Calculated properties

With r2SCAN meta-GGA, we obtain for the 193Ir Mössbauer spectrum of SrIrBN [P4/nmm] a quadrupole splitting (QS) at the Ir site of 2.29 mm/s, an Ir-site V_zz of 14.9 ×10²¹ V/m² and a quadrupole asymmetry parameter for iridium of 0.00. With r2SCAN meta-GGA, we obtain for the 197Au Mössbauer spectrum of cubic Ba2Sr2Au3 [I2_13] a quadrupole splitting (QS) at the Au site of 2.15 mm/s, an Au-site V_zz of 17.7 ×10²¹ V/m² and a quadrupole asymmetry parameter for gold of 0.95. With r2SCAN meta-GGA, we obtain for the 193Ir Mössbauer spectrum of orthorhombic Ca2Ir2Al [Immm] a quadrupole splitting (QS) at the Ir site of -5.39 mm/s, an Ir-site V_zz of -34.5 ×10²¹ V/m² and a quadrupole asymmetry parameter for iridium of 0.27. With r2SCAN meta-GGA, we obtain for the 193Ir Mössbauer spectrum of Sr2IrPd3Ge4 [P-4m2] a quadrupole splitting (QS) at the Ir site of -0.50 mm/s, an Ir-site V_zz of -3.27 ×10²¹ V/m² and a quadrupole asymmetry parameter for iridium of 0.00.